First-principles data

CHCCCHCCHO(a) → CHCCCHCCO(a) + H(a) on the Ir(100) facet; harmonic transition-state theory on r2SCAN+rVV10//rev-vdW-DF2 (remark: the same calculation in rev-vdW-DF2 missed its lab check on barriers); base-10 logarithm of the forward reaction rate constant in s⁻¹ at 200 °C 6.4; base-10 logarithm of the forward reaction rate constant in s⁻¹ at 300 °C 7.7; base-10 logarithm of the forward reaction rate constant in s⁻¹ at 400 °C 8.6; log10 of the reverse rate constant in s⁻¹ at 300 °C, per site at unit coverages 5.7
CH2CHCH2(a) → CH2CHCH(a) + H(a) on the Rh(100) facet; harmonic transition-state theory on r2SCAN+rVV10//rev-vdW-DF2 (remark: the same calculation in rev-vdW-DF2 missed its lab check on barriers); base-10 logarithm of the forward reaction rate constant in s⁻¹ at 200 °C 10.6; base-10 logarithm of the forward reaction rate constant in s⁻¹ at 300 °C 10.9; base-10 logarithm of the forward reaction rate constant in s⁻¹ at 400 °C 11.2; log10 of the reverse rate constant in s⁻¹ at 300 °C, per site at unit coverages 8.2
scission of surface-bound Al(C2H5)2F into surface-bound Al(C2H5)F and C2H5 on the Al/Ru termination of RuAl(110); harmonic transition-state theory on r2SCAN+rVV10//rev-vdW-DF2 (remark: the same calculation in rev-vdW-DF2 missed its lab check on barriers; the slab's lower magnetic state isn't used); base-10 logarithm of the forward reaction rate constant in s⁻¹ at 200 °C 11.6; base-10 logarithm of the forward reaction rate constant in s⁻¹ at 300 °C 11.8; base-10 logarithm of the forward reaction rate constant in s⁻¹ at 400 °C 12.0; log10 of the reverse rate constant in s⁻¹ at 300 °C, per site at unit coverages 7.1; reactive sticking coefficient at 300 °C (log10) 0.0
ZrCl4* + H* → ZrCl3* + HCl* on Al-terminated D0₂₃-ZrAl3(110); harmonic transition-state theory on r2SCAN+rVV10//rev-vdW-DF2 (remark: the same calculation in rev-vdW-DF2 missed its lab check on barriers); log10 of the forward rate constant in s⁻¹ at 200 °C, per site at unit coverages -13.7; log10 of the forward rate constant in s⁻¹ at 300 °C, per site at unit coverages -8.7; log10 of the forward rate constant in s⁻¹ at 400 °C, per site at unit coverages -5.2; log10 of the reverse rate constant in s⁻¹ at 300 °C, per site at unit coverages 11.2
reaction Ti(CH3)Cp2* → Ti(CH3)(Cp)* + (Cp)* on Si-terminated C49-TiSi2(021) (axes a < c < b); harmonic transition-state theory on rev-vdW-DF2 (remark: this method missed its lab check on barriers; DFT didn't follow the whole path); base-10 logarithm of the forward reaction rate constant in s⁻¹ at 200 °C 2.8; base-10 logarithm of the forward reaction rate constant in s⁻¹ at 300 °C 4.4; base-10 logarithm of the forward reaction rate constant in s⁻¹ at 400 °C 5.6; log10 of the reverse rate constant in s⁻¹ at 300 °C, per site at unit coverages -1.6
reaction MoO2(acac)2* → MoO(acac)2* + O* on Mo(110) precovered with 9.1 CO per nm², 1.75 nm² cell, acac: acetylacetonate; harmonic transition-state theory on RPBE//rev-vdW-DF2 (remark: the barrier may be too high, as the path starts above the reactants' lowest state; may be too fast, as any rise to the separated fragments isn't counted; the reactant is unbound in this method, so this means little); base-10 logarithm of the forward reaction rate constant in s⁻¹ at 200 °C -1.2; base-10 logarithm of the forward reaction rate constant in s⁻¹ at 300 °C 1.1; base-10 logarithm of the forward reaction rate constant in s⁻¹ at 400 °C 2.7
the reaction SiH2I2* → SiHI2* + H* on Si-terminated CoSi2(111) precovered with 5.4 Co per nm², 1.12 nm² cell; harmonic transition-state theory on optB88-vdW//rev-vdW-DF2 (remark: the same calculation in rev-vdW-DF2 missed its lab check on clean surfaces' barriers; an adsorbed state may be short-lived; it may split as it lands; no saddle was found on the path); base-10 logarithm of the forward reaction rate constant in s⁻¹ at 200 °C 13.0; base-10 logarithm of the forward reaction rate constant in s⁻¹ at 300 °C 13.1; base-10 logarithm of the forward reaction rate constant in s⁻¹ at 400 °C 13.1
the reaction HCN* → CH* + N* on Si-terminated tetragonal WSi2(112) precovered with 14.5 Si per nm², 1.24 nm² cell; harmonic transition-state theory on RPBE//rev-vdW-DF2 (remark: an adsorbed state may be short-lived; the surface itself rearranges; the search may have missed a lower arrangement of the layer); base-10 logarithm of the forward reaction rate constant in s⁻¹ at 200 °C 9.0; base-10 logarithm of the forward reaction rate constant in s⁻¹ at 300 °C 9.7; base-10 logarithm of the forward reaction rate constant in s⁻¹ at 400 °C 10.1
the reaction TiCl4* + SiI3* → TiCl3* + SiClI3* on Si/Ti-terminated Ti5Si3(0001); harmonic transition-state theory on RPBE//rev-vdW-DF2 (remark: the program warned about an electronic state; close to its periodic image, so may depend on the cell's size; a much lower path may exist; the path's real top is probably higher; only an estimate, as no saddle converged); log10 of the forward rate constant in s⁻¹ at 200 °C, per site at unit coverages -12.8; log10 of the forward rate constant in s⁻¹ at 300 °C, per site at unit coverages -8.3; log10 of the forward rate constant in s⁻¹ at 400 °C, per site at unit coverages -5.2
reaction Al(N(CH3)2)2(Cp)* → Al(N(CH3)2)(Cp)* + N(CH3)2* on Al-terminated NiAl(100); harmonic transition-state theory on optB88-vdW//rev-vdW-DF2 (remark: the same calculation in rev-vdW-DF2 missed its lab check on barriers; an adsorbate's ring lies on the surface, and has nearly left its metal); base-10 logarithm of the forward reaction rate constant in s⁻¹ at 200 °C 4.7; base-10 logarithm of the forward reaction rate constant in s⁻¹ at 300 °C 6.3; base-10 logarithm of the forward reaction rate constant in s⁻¹ at 400 °C 7.3; log10 of the reverse rate constant in s⁻¹ at 300 °C, per site at unit coverages 4.0
reaction Pt(Cp)* + O* → Pt* + cyclo[CH(O)CHCHCHCH]* on Pt(111); harmonic transition-state theory on r2SCAN+rVV10//rev-vdW-DF2 (remark: the same calculation in rev-vdW-DF2 missed its lab check on barriers; the saddle is only one stage's, and another may be higher; a much lower path may exist; DFT didn't follow the whole path); log10 of the forward rate constant in s⁻¹ at 200 °C, per site at unit coverages -4.6; log10 of the forward rate constant in s⁻¹ at 300 °C, per site at unit coverages -1.8; log10 of the forward rate constant in s⁻¹ at 400 °C, per site at unit coverages 0.2; log10 of the reverse rate constant in s⁻¹ at 300 °C, per site at unit coverages 1.6
the reaction AlH(CH3)2I* → Al(CH3)2I* + H* on Al/Cu-terminated θ-CuAl2(101); harmonic transition-state theory on r2SCAN+rVV10//rev-vdW-DF2 (remark: the same calculation in rev-vdW-DF2 missed its lab check on barriers; a bond is so stretched that an adsorbate may be little more than its pieces; the barrier may be far too high, as the path may not begin at the reactant's lowest pose; the path may not begin at the reactant's pose; no saddle was found on the path); base-10 logarithm of the forward reaction rate constant in s⁻¹ at 200 °C 8.8; base-10 logarithm of the forward reaction rate constant in s⁻¹ at 300 °C 9.7; base-10 logarithm of the forward reaction rate constant in s⁻¹ at 400 °C 10.3
the reaction Hf(cyclo[CCHCHCHCH])(N(CH3)2)3* → Hf(N(CH3)2)3* + cyclo[CCHCHCHCH]* on Hf/N-terminated HfN(100); harmonic transition-state theory on RPBE//rev-vdW-DF2 (remark: an adsorbate's ring lies on the surface, and has nearly left its metal; no saddle was found on the path); base-10 logarithm of the forward reaction rate constant in s⁻¹ at 200 °C 5.1; base-10 logarithm of the forward reaction rate constant in s⁻¹ at 300 °C 6.6; base-10 logarithm of the forward reaction rate constant in s⁻¹ at 400 °C 7.7
reaction MoCl4* → MoCl3* + Cl* on Si-terminated Mo3Si(110) precovered with 3.7 N(CH3)2 per nm², 1.35 nm² cell; harmonic transition-state theory on r2SCAN+rVV10//rev-vdW-DF2 (remark: the same calculation in rev-vdW-DF2 missed its lab check on clean surfaces' barriers; the layer rearranges into a higher form than its reference, and a lower one may exist; the search may have missed a lower arrangement of the layer; may be too fast, as any rise to the separated fragments isn't counted); base-10 logarithm of the forward reaction rate constant in s⁻¹ at 200 °C 5.8; base-10 logarithm of the forward reaction rate constant in s⁻¹ at 300 °C 7.1; base-10 logarithm of the forward reaction rate constant in s⁻¹ at 400 °C 8.0; log10 γ (reaction probability per gas-phase collision with the surface, no blocking by the layer, 300 °C) 0.0
the reaction MoOCl4* + SiI3* → MoOCl3* + SiClI3* on Si-terminated Mo5Si3(110); harmonic transition-state theory on RPBE//rev-vdW-DF2 (remark: a much lower path may exist; the path's real top is probably higher; only an estimate, as no saddle converged); log10 of the forward rate constant in s⁻¹ at 200 °C, per site at unit coverages -4.1; log10 of the forward rate constant in s⁻¹ at 300 °C, per site at unit coverages -0.9; log10 of the forward rate constant in s⁻¹ at 400 °C, per site at unit coverages 1.3
SiH4* dissociation into SiH3* and H* on Si-terminated NiSi2(111) with 15.6 preadsorbed Ni atoms per nm², 1.15 nm² cell; harmonic transition-state theory on r2SCAN+rVV10//rev-vdW-DF2 (remark: the same calculation in rev-vdW-DF2 missed its lab check on clean surfaces' barriers); base-10 logarithm of the forward reaction rate constant in s⁻¹ at 200 °C 10.6; base-10 logarithm of the forward reaction rate constant in s⁻¹ at 300 °C 10.9; base-10 logarithm of the forward reaction rate constant in s⁻¹ at 400 °C 11.2; log10 of the reverse rate constant in s⁻¹ at 300 °C, per site at unit coverages 9.8; reactive sticking coefficient at 300 °C (log10) 0.0
reaction CNH* → NH* + C* on Si-terminated HfSi(210) (axes b < c < a); harmonic transition-state theory on RPBE//rev-vdW-DF2 (remark: the surface itself rearranges; a much lower path may exist); base-10 logarithm of the forward reaction rate constant in s⁻¹ at 200 °C -0.5; base-10 logarithm of the forward reaction rate constant in s⁻¹ at 300 °C 1.9; base-10 logarithm of the forward reaction rate constant in s⁻¹ at 400 °C 3.5; log10 of the reverse rate constant in s⁻¹ at 300 °C, per site at unit coverages -2.6
decomposition of surface-bound Ru(cyclo-CCHCHCHCHCH) to adsorbed Ru and adsorbed cyclo-CCHCHCHCHCH on ruthenium (10-15); harmonic transition-state theory on optB88-vdW//rev-vdW-DF2 (remark: the same calculation in rev-vdW-DF2 missed its lab check on barriers; an adsorbate's ring lies on the surface, and has nearly left its metal; no saddle, and the path may rise further); base-10 logarithm of the forward reaction rate constant in s⁻¹ at 200 °C 9.4; base-10 logarithm of the forward reaction rate constant in s⁻¹ at 300 °C 9.9; base-10 logarithm of the forward reaction rate constant in s⁻¹ at 400 °C 10.3
SiH3CH3* scission to SiH2CH3* + H* on Si-terminated IrSi (011) (axis convention b < a < c) precovered by 7.6 Si nm⁻², 1.57 nm² cell; harmonic transition-state theory on RPBE//rev-vdW-DF2 (remark: the reactant is unbound in this method, so this means little); base-10 logarithm of the forward reaction rate constant in s⁻¹ at 200 °C 8.2; base-10 logarithm of the forward reaction rate constant in s⁻¹ at 300 °C 8.7; base-10 logarithm of the forward reaction rate constant in s⁻¹ at 400 °C 9.1
SiCl4* → SiCl3* + Cl* on CsCl-type RuSi(110), Ru/Si termination, 2.1 C(CH2)3 per nm² precoverage, 0.97 nm² cell, tmm: trimethylenemethane; harmonic transition-state theory on rev-vdW-DF2 (remark: this method missed its lab check on clean surfaces' barriers; may be too fast, as any rise to the separated fragments isn't counted; DFT didn't follow the whole path); base-10 logarithm of the forward reaction rate constant in s⁻¹ at 200 °C 5.4; base-10 logarithm of the forward reaction rate constant in s⁻¹ at 300 °C 6.6; base-10 logarithm of the forward reaction rate constant in s⁻¹ at 400 °C 7.5; log10 γ (reaction probability per gas-phase collision with the surface, no blocking by the layer, 300 °C) -5.3
the reaction Ta((CH3)3CN)(HN(CH3)2)(NH2)* → Ta((CH3)3CN)(NH2)* + HN(CH3)2* on N-terminated ε-TaN(10-11); harmonic transition-state theory on r2SCAN+rVV10//rev-vdW-DF2 (remark: the same calculation in rev-vdW-DF2 missed its lab check on barriers; the saddle is mainly another motion than the bond's breaking); base-10 logarithm of the forward reaction rate constant in s⁻¹ at 200 °C -1.1; base-10 logarithm of the forward reaction rate constant in s⁻¹ at 300 °C 1.6; base-10 logarithm of the forward reaction rate constant in s⁻¹ at 400 °C 3.4; log10 of the reverse rate constant in s⁻¹ at 300 °C, per site at unit coverages -2.9
MoI4* dissociation into MoI3* and I* on the Si-terminated (112) surface of tetragonal MoSi2 with 7.3 preadsorbed H atoms per nm², 1.24 nm² cell; harmonic transition-state theory on RPBE//rev-vdW-DF2 (remark: the surface itself rearranges; the layer rearranges into a higher form than its reference, and a lower one may exist; it may split as it lands; may be too fast, as any rise to the separated fragments isn't counted); base-10 logarithm of the forward reaction rate constant in s⁻¹ at 200 °C 10.7; base-10 logarithm of the forward reaction rate constant in s⁻¹ at 300 °C 11.0; base-10 logarithm of the forward reaction rate constant in s⁻¹ at 400 °C 11.2
surface step Si3H8(ads) → SiH3SiH2(ads) + SiH3(ads) on Ni/Si-terminated NiSi(111) with a preadsorbed PF3 coverage of 2.6 nm⁻², 1.16 nm² cell; harmonic transition-state theory on r2SCAN+rVV10//rev-vdW-DF2 (remark: the same calculation in rev-vdW-DF2 missed its lab check on clean surfaces' barriers; an adsorbed state may be short-lived; the layer rearranges into a higher form than its reference, and a lower one may exist; a lower path, on which other bonds change too, may exist); base-10 logarithm of the forward reaction rate constant in s⁻¹ at 200 °C 1.9; base-10 logarithm of the forward reaction rate constant in s⁻¹ at 300 °C 3.5; base-10 logarithm of the forward reaction rate constant in s⁻¹ at 400 °C 4.7
reaction of adsorbed Al(CH3)3F with adsorbed WOF3 to form adsorbed Al(CH3)2F and WO(CH3)F3 on W(110); harmonic transition-state theory on optB88-vdW//rev-vdW-DF2 (remark: the same calculation in rev-vdW-DF2 missed its lab check on barriers; a pose with a barely broken bond is lower; a lower path, on which other bonds change too, may exist; further bonds break past the saddle); log10 of the forward rate constant in s⁻¹ at 200 °C, per site at unit coverages -1.5; log10 of the forward rate constant in s⁻¹ at 300 °C, per site at unit coverages 1.1; log10 of the forward rate constant in s⁻¹ at 400 °C, per site at unit coverages 2.9